DFT results

MgS6SeZn6 in R3m, rhombohedral / PBEsol+D3 (remark: doubtful: it includes the strain energy of another functional's geometry) / formation energy -1.0 eV/atom
Zn2GaGe in Pmma / MACE-MPA-0 (machine-learned potential) (remark: doubtful: it relaxed to a cell whose proportions differ from the given one's by over 8%) / formation energy 0.1 eV/atom
HfS2SnTe2 in P-3m1, trigonal / r2SCAN (remark: doubtful: it includes the strain energy of another functional's geometry) / formation energy -0.7 eV/atom
GeInP in Cm, monoclinic / r2SCAN / formation energy 0.1 eV/atom
RuSi3Zr3 in C2/m, monoclinic / r2SCAN / formation energy -1.0 eV/atom
Se2Sr2Te in I4/mmm, tetragonal / SG4 / formation energy -1.5 eV/atom
HfS4W in P-6m2, hexagonal / r2SCAN+D3(BJ) / formation energy -1.2 eV/atom
CuInNi4 in P-6m2, hexagonal / PBEsol / formation energy 0.1 eV/atom
NaLi2LuP2 in P-3m1 / r2SCAN / formation energy -1.0 eV/atom
Au2HgSSiTe3 in Cm, monoclinic / SevenNet-0 (machine-learned potential) / formation energy -0.2 eV/atom
CdS2Se3Zn4 in Imm2, orthorhombic / r2SCAN+rVV10 / formation energy -0.9 eV/atom
BaCa3O12 in C2 / optB88-vdW (remark: doubtful: it includes the strain energy of another functional's geometry) / formation energy -1.9 eV/atom